DFT results

Al<sub>3</sub>GaNiY (space group Cmcm, orthorhombic) was studied in DFT-r2SCAN, where its mean Bader effective charge Q<sub>B</sub> of Y equals 1.54 e, its mean Bader effective charge Q<sub>B</sub> of Ni equals -3.84 e, its mean Bader effective charge Q<sub>B</sub> of Ga equals -1.03 e and its mean Bader effective charge Q<sub>B</sub> of Al equals 1.11 e. Within DFT-r2SCAN, ordered Ta<sub>0.5</sub>Nb<sub>0.5</sub>Ir (space group P4/mmm, tetragonal) is found to have a mean Bader effective charge Q<sub>B</sub> of Ta of 1.30 e, a mean Bader effective charge Q<sub>B</sub> of Nb of 1.23 e and a mean Bader effective charge Q<sub>B</sub> of Ir of -1.27 e. Ag3AmSe3 (space group R-3) was studied in DFT-r2SCAN, where its mean Bader effective charge Q<sub>B</sub> of Ag equals 0.29 e, its mean Bader effective charge Q<sub>B</sub> of Am equals 1.57 e and its mean Bader effective charge Q<sub>B</sub> of Se equals -0.81 e. Ba2Pd4AgSb3 (space group P-4m2) was studied in DFT-r2SCAN, where its mean Bader effective charge Q<sub>B</sub> of Ba equals 1.31 e, its mean Bader effective charge Q<sub>B</sub> of Pd equals -0.56 e, its mean Bader effective charge Q<sub>B</sub> of Ag equals -0.07 e and its mean Bader effective charge Q<sub>B</sub> of Sb equals -0.10 e. GeSi<sub>2</sub>Sr<sub>2</sub>Zn (space group P6<sub>3</sub>/mmc, hexagonal) was studied in DFT-r2SCAN, where its mean Bader effective charge Q<sub>B</sub> of Sr equals 1.36 e, its mean Bader effective charge Q<sub>B</sub> of Zn equals -0.16 e, its mean Bader effective charge Q<sub>B</sub> of Ge equals -1.18 e and its mean Bader effective charge Q<sub>B</sub> of Si equals -0.69 e. Br<sub>3</sub>K<sub>7</sub>O<sub>2</sub> (space group I4/mmm, tetragonal) was studied in r2SCAN+rVV10, where its mean Bader effective charge Q<sub>B</sub> of K equals 0.80 e, its mean Bader effective charge Q<sub>B</sub> of O equals -1.52 e and its mean Bader effective charge Q<sub>B</sub> of Br equals -0.85 e. Ru<sub>7</sub>Ta (space group P-6m2, hexagonal) was studied in DFT-r2SCAN, where its mean Bader effective charge Q<sub>B</sub> of Ta equals 1.38 e and its mean Bader effective charge Q<sub>B</sub> of Ru equals -0.20 e. Within DFT-r2SCAN, AlCoTa<sub>4</sub> (space group P4/mcc, tetragonal) is found to have a mean Bader effective charge Q<sub>B</sub> of Ta of 0.50 e and a mean Bader effective charge Q<sub>B</sub> of Co of -1.47 e.